First-principles data

Within revPBE, an ultrathin sheet of PtZrS4 (uniaxially strained by -0.8% along a shortest lattice vector) is found to have a calculated energy band gap of 0.8 eV.